| Compound | Symmetry | Method | G-modulus [GPa] | Young's modulus [GPa] |
|---|---|---|---|---|
| monoclinic CuMgO6Si2 | P2_1/c | r2SCAN | 64 | 160 |
| orthorhombic Ca8Cu7F32K | Cmmm | r2SCAN+U | 28 | 73 |
| K11Zr24N36 | P-31m | r2SCAN | 75 | 189 |
| orthorhombic BaGeHfN3Sc3 | Cmcm | r2SCAN | 50 | 121 |